First-principles data

We ran r2SCAN0 on Ge₃Si₅ (Pmm2, orthorhombic) and found that its calculated band gap is 1.64 eV.
We ran LDA on IO₆PbSc (P312, trigonal) and found that its calculated band gap is 1.04 eV.
We ran HSE06+D3(BJ) on AlGaIn₂Se₆ (R3m, rhombohedral) (+0.75% uniaxial deformation along [112̄0]) and found that its calculated band gap is 1.39 eV.
We ran PBEsol+D3(BJ) on AsIn₃Se₄Zn (P1, triclinic) (ordering with P1 symmetry, 44% of pairs unlike) and found that its calculated band gap is 0.84 eV.